Crystal, Symmetry, Case, Functional, Remark, Result
In2SbSe, P4/mmm, "(110) surface, 5.9 Å film", PBEsol, -, calculated E_gap 0.00 eV
Pd7GaAs2, "I4/mmm, #139", "neutral Pd self-interstitial, 30-atom host supercell", PBEsol, -, DOS within ~0.4 eV of EF 0.375 states/eV per atom
Ca2Pt4Ga3Al, P-4m2, -, r2SCAN, -, DOS within ~0.4 eV of EF 0.396 states/eV per atom
CoPt5Cu4, "P4/mmm, #123", -, MACE-MPA-0 (machine-learned potential), -, elastic stiffness constant C44 98.12 GPa; Voigt-Reuss-Hill Poisson ratio ν_VRH 0.328; longitudinal acoustic velocity (polycrystalline average) 4.275 km s⁻¹; transverse wave speed cT in a polycrystalline solid 2.164 km s⁻¹; Debye temperature (elastic) 301.3 K
KRhF6, "R-3, #148", "(11-20)-oriented surface, 3.7 Å slab", PBEsol, -, DOS within ~0.2 eV of EF 0.952 states/eV per atom; spin polarization ratio near the Fermi energy -100 %; largest atomic spin magnetic moment 1.036 μ_B
Ta3VN4, "P-6m2, #187", "(11-20)-oriented surface, 4.3 Å slab", SevenNet-0+D3(BJ) (machine-learned potential), -, surface formation energy 2.77 J m⁻²
MgAu5Bi, "P4/mmm, #123", "substitutional Ag impurity at the Au site (12-fold site), substitution level 1/20", vdW-DF-cx, doubtful: it includes the strain energy of another functional's geometry, substitution energy 0.18 eV
BaSrCu2Si2, -, "(11-20) film, about 8 Å thick", r2SCAN, -, DOS within ~0.2 eV of EF 0.850 states/eV per atom